Q: What does DFT (r2SCAN) give for Sc₅Ge₃ (P6₃/mcm) (face: (0 0 1))?
A: The surface energy of the lowest termination of (001) is 1.27 J/m².

Task: estimate the DFT (PBEsol) result for a (0001)-oriented surface of WCo (P6₃/mmc) (NM calculation).
Answer: surface energy 3.67 J/m2

Task: estimate the r2SCAN+rVV10 result for CsMn(SCN)₃ (P2₁/c).
Answer: net moment 0.00 μB/atom

Task: estimate the DFT (r2SCAN) result for K₂Ca₂Si₂O₇ (P3̄1m).
Answer: calculated band gap 5.62 eV

Q: What does DFT (r2SCAN) give for a (011̄2)-oriented surface of Ir₂AlGe₂ (P3̄m1)?
A: The work function is 4.85 eV.

Q: What does DFT (r2SCAN) give for a (112)-oriented surface of ScPt₅Ge (P4/mmm)?
A: The work function is 5.09 eV.

Q: What does hybrid DFT (HSE06) give for MgCdZn2Te4 (I-4)?
A: The calculated least direct gap is 2.25 eV and the calculated band gap with spin-orbit coupling is 1.95 eV.

Task: estimate the r2SCANh result for Ba₃GeO₅ (I4/mcm).
Answer: calculated least direct gap 4.50 eV, density 6.05 g/cm³ and energy above competing phases -9 meV/atom
Experiment gives Ba3GeO5 (tetragonal) a density of 5.79 g/cm³.

Q: What does hybrid DFT (HSE06) give for Ag₂HgSnSe₂S₂ (C2)?
A: The complexity factor of the holes in HSE06 is 0.9, the hole mass in HSE06, in the lightest direction is 0.81 mₑ, the hole mass in HSE06, in the heaviest direction is 0.89 mₑ, the least vertical distance from the holes' band to the next, near its edge, in HSE06 is 0.05 eV, the assured complexity factor of the holes in HSE06 is 0.9 and the assured density-of-states mass of the holes in HSE06 is 0.81 mₑ.

Task: estimate the r2SCAN+rVV10 result for Y3TaN4 (Cmmm).
Answer: elongation of the equilibrium shape 1.09, flatness of the equilibrium shape 1.001, share of the equilibrium shape on its main form of face 66 %, mean surface energy of the equilibrium shape 1.46 J/m², formation energy of a 5 nm particle -1.644 eV per atom and sphericity of the equilibrium shape 0.81

Q: What does DFT (r2SCAN) give for Cs₁₂Ir₃VF₂₈ (Immm)?
A: The volume is 20.4 Å³/atom.

Task: estimate the DFT (r2SCAN) result for Sc2SbP (P63/mmc).
Answer: volume 22.0 Å³/atom

Q: What does the free ion's multiplets give for Ni3Sn-type UPt₃?
A: The free f ion's effective moment at 300 K is 3.7 μB.

Q: What does DFT (r2SCAN) give for sulvanite Cu3NbS4 (P-43m)?
A: The energy of formation is -0.72 eV/atom.

Q: What does DFT (r2SCAN) give for a neutral vacant Sc site in Y₃ScO₆ (Ia3̄) (scandium chemical potential at its upper limit)?
A: The defect formation energy is 14.10 eV.

Task: estimate the DFT (r2SCAN) result for GdPt4In (F-43m).
Answer: energy of formation -0.86 eV/atom